Computed values

* ThAu2Cd (Fm-3m): DFT-r2SCAN bulk modulus 110 GPa
* Mo₃W (Fm3̄m, No. 225), (110) surface: DFT-r2SCAN surface energy 3.15 J/m²
* K2Na2Gd4Nb2O13 (C2/c): DFT-HSE06 computed least direct gap 5.49 eV
* Hg₃Te₂S (P3m1, No. 156), (011̄4) surface: r²SCAN+rVV10 surface energy 0.25 J/m²